Ti2ZnN (space group Cmcm) by r2SCAN+DMFT at 600 K -> magnetic ions' share of the states at the poorer edge of the gap by DMFT, taken as 0 if there is no gap or a wide band sets it 0.00 %
HfZr2Sn4Sb2 (space group C2) by DFT-r2SCAN -> density 8.80 g/cm³, energy above competing phases 37 meV/atom, cohesive energy 4.40 eV/atom, states at Fermi level 0.33 per eV per atom
Cu2CdGeTe2S2 (space group C2) by r2SCAN, without spin-orbit coupling, over all directions -> mean electron effective mass 0.11 m_e
RbV5Se8 (space group C2/m) by r2SCAN+rVV10 (remark: the magnetic order is undecided) -> largest atomic moment 1.83 μB, magnetisation 0.08 T, size of the spin polarisation at Fermi level 79 %, lead of parallel spins over the best other order -6 meV per magnetic atom